DFT results

With HSE06, we obtain for monoclinic HgCu2SiSe3S in Cm, no. 8 a V/N of 21.9 Å^3/atom.
With rev-vdW-DF2, we obtain for rhombohedral Ge2S3 in R-3m, no. 166 a D(E) averaged from about 0.2 eV below to about 0.2 eV above EF of 0.371 states/eV per atom.